{"compound": "SrNi2GeAs", "space_group": "I4mm", "method": "DFT (r2SCAN)", "interband ε2 (3 eV)": 7.9, "interband ε2 (5 eV)": 7.9}
{"compound": "orthorhombic In₂IrSc", "space_group": "Cmcm", "method": "DFT (r2SCAN)", "absorption of a small sphere in water (400 to 700 nm) [μm²/μm³]": 12, "absorption of a small sphere in water (700 to 1350 nm) [μm²/μm³]": 6.1}
{"compound": "ScPd2AgGa2", "space_group": "P-3m1", "method": "DFT (r2SCAN)", "elastic constant (C11) [GPa]": 221, "elastic constant (C12) [GPa]": 111, "elastic constant (C13) [GPa]": 84.6, "elastic constant (C33) [GPa]": 137, "elastic constant (C44) [GPa]": 38.7, "elastic constant (C14) [GPa]": 23.7}
{"compound": "orthorhombic AlB₄W", "space_group": "Immm", "method": "DFT (r2SCAN)", "permittivity at 633 nm (ε1)": 0.36, "permittivity at 633 nm (ε2)": 11}
{"compound": "monoclinic F₅FrK₄", "space_group": "C2/m", "method": "DFT (r2SCAN)", "hole mass (along b) [m_e]": 18}
{"compound": "monoclinic CaF₈In₂", "space_group": "C2/m", "method": "DFT (r2SCAN)", "elastic constant (C11) [GPa]": 138, "elastic constant (C12) [GPa]": 47.6, "elastic constant (C13) [GPa]": 60.7, "elastic constant (C22) [GPa]": 160, "elastic constant (C23) [GPa]": 35.5, "elastic constant (C33) [GPa]": 76.7}
{"compound": "CsRhTeO6", "space_group": "P312", "method": "r²SCAN + SOC", "magnetic anisotropy constant [MJ/m³]": -4.24, "magnetic anisotropy energy [meV per magnetic atom]": -4.2}
{"compound": "tetragonal MgPd₅Y₂Zn₂", "space_group": "P4/mbm", "method": "DFT (r2SCAN)", "field gradient Vzz (Zn) [×10²¹ V/m²]": -3.87, "field gradient's asymmetry (Zn)": 0.17, "quadrupole coupling size (Zn) [MHz]": 11.4, "highest NQR line (Zn) [MHz]": 3.40}